With r2SCAN+rVV10, we obtain for rhombohedral cesium sodium gold arsenide (Cs2NaAu3As2) (space group R-3m) a net magnetic moment μ of 0.00 μ_B/atom. With r2SCAN+U, we obtain for BaEu2NiO5 (space group Immm) a net magnetic moment μ of 0.00 μ_B/atom. With r²SCAN, we obtain for hexagonal intermetallic Hf3Co2In4 (space group P-6) a net magnetic moment μ of 0.00 μ_B/atom. Calculations on monoclinic LaAsO3 (space group P21/m) with PBE yield a net magnetic moment μ of 0.00 μ_B/atom. Calculations on trigonal Sr3(CN2)2Te (space group P-3m1) with r²SCAN yield a net magnetic moment μ of 0.00 μ_B/atom. Calculations on tetragonal barium lead iron oxide (Ba2PbFeO6) (space group I4mm) with r²SCAN yield a net magnetic moment μ of 0.00 μ_B/atom. Calculations on BaLaMn2O6 (space group R-3) with r²SCAN yield a net magnetic moment μ of 0.40 μ_B/atom. Measurements on BaLaMn2O6 (A-site ordered perovskite, tetragonal, P4/mmm) find a saturation moment per atom of 0.6 μB (in 5 T field, magnetization). Calculations on cubic cesium copper actinium chloride (Cs2CuAcCl6) (space group Fm-3m) with r2SCAN+rVV10 yield a net magnetic moment μ of 0.00 μ_B/atom.